[r²SCAN] LiRh2Si2 in P4/mbm, (100) surface: surface formation energy = 1.43 J m⁻²